Al1 In5 P4 Sb2 (space group P3m1, trigonal), ε_[1-100] = +0.75%, uniaxial | r2SCAN (remark: without LO-TO splitting) | highest phonon wavenumber at q = 0 (without LO–TO splitting) 428 cm⁻¹
Al1 Ga1 S1 Se1 (space group P3m1, trigonal) | LDA | cell volume per atom 22.3 Å3/atom
Ge1 O2 (space group Ima2, orthorhombic) | HSE06 | calculated electronic band gap 5.65 eV; vs lab value: Ge1 O2 (amorphous): optical gap = 5.63 eV
C2 N1 Ti3 (space group P-3m1, trigonal) | HSE06 | compression modulus 288 GPa